Calculated properties

When glassy Si11Te57S32 is calculated with r2SCAN+rVV10 (remark: a learned potential made the glass; the alloy has partly unmixed; this method failed its lab check; its conductivities tend to be low), the AF thermal conductivity at room temperature is 0.144 W m-1 K-1 and the 300 K thermal diffusivity is 0.122 mm²/s. We ran r2SCAN+rVV10 on glassy Sb41Te31Se28 (remark: a learned potential made the glass; its conductivities tend to be high) and found that its amorphous limit of thermal conductivity (Cahill–Pohl) at room temperature is 0.25 W m-1 K-1, its Cahill minimum lattice thermal conductivity κ_min at high temperature is 0.26 W m-1 K-1, its compressional wave velocity is 2.28 km/s and its shear wave velocity is 1.24 km/s. We ran r2SCAN+rVV10 on amorphous Al80Sc20 oxynitride with 35% N (remark: a learned potential made the glass; this method failed its lab check; its conductivities tend to be low) and found that its thermal conductivity at 100 K from Allen-Feldman theory is 0.559 W m-1 K-1, its thermal conductivity at 150 K from Allen-Feldman theory is 0.882 W m-1 K-1, its thermal conductivity at 200 K from Allen-Feldman theory is 1.13 W m-1 K-1, its thermal conductivity at 250 K from Allen-Feldman theory is 1.30 W m-1 K-1, its thermal conductivity at 400 K from Allen-Feldman theory is 1.59 W m-1 K-1 and its thermal conductivity at 500 K from Allen-Feldman theory is 1.69 W m-1 K-1. We ran r2SCAN+rVV10 on glassy Ga24Se76 (remark: a learned potential made the glass; this method failed its lab check; its conductivities tend to be low) and found that its thermal conductivity at 100 K from Allen-Feldman theory is 0.139 W m-1 K-1, its thermal conductivity at 150 K from Allen-Feldman theory is 0.148 W m-1 K-1, its thermal conductivity at 200 K from Allen-Feldman theory is 0.152 W m-1 K-1, its thermal conductivity at 250 K from Allen-Feldman theory is 0.154 W m-1 K-1, its thermal conductivity at 400 K from Allen-Feldman theory is 0.156 W m-1 K-1 and its thermal conductivity at 500 K from Allen-Feldman theory is 0.157 W m-1 K-1.